Simulation summary

CdHgZn3Se5 (Imm2), +3% (001) biaxial strain by mBJ → directionally averaged hole effective mass (harmonic mean) 0.395 mₑ
LaInS2 (R-3m), at 0.5 GPa by DFT (PBEsol) → directionally averaged hole effective mass (harmonic mean) 0.343 mₑ
Ba2SrV2O8 (R-3m) by DFT (PBEsol) → directionally averaged hole effective mass (harmonic mean) 2.429 mₑ
C4H4GaI3N2 (P-1), -1.6% (001) biaxial strain by HSE06+D3(BJ) (remark: doubtful) → directionally averaged hole effective mass (harmonic mean) 2.133 mₑ